Crystal; Space group; Functional; Bulk elastic modulus [GPa]
MgGa₄O₇; C2/c; MACE-MPA-0+D3(BJ) (machine-learned potential); 111
SrPbC₄N₄S₄; C2; SevenNet-l3i5 (machine-learned potential); 22
Hf₂Nb₃N₄; P3̄m1; SevenNet-0 (machine-learned potential); 242
Hf₂PtSi₂; Immm; SevenNet-0 (machine-learned potential); 182
BaNi₂Si; Pmmn; SevenNet-l3i5 (machine-learned potential); 60
Sc₃Pd₂Ni; P4/mmm; SG4; 121
Ir₂Si₃; P3̄m1; HSEsol; 242
AuInSb; P4/nmm; MACE-MPA-0 (machine-learned potential); 63